Computed values

With LAK on r2SCAN geometries, we obtain for a Zn atom (bonded to 5 O; 2.60 Å from the defect) at interstitial H (charge +1; as a hydroxyl; nearest metals Zn at 2.5 Å, Zn at 2.6 Å, In at 2.7 Å, Zn at 2.9 Å and Zn at 3.0 Å) in a-InGaZnO4 model prepared by cooling at 3 K/ps (remark: such values missed their lab check; a learned potential made the glass) a quadrupole coupling C_Q of ⁶⁷Zn of 7.4 MHz.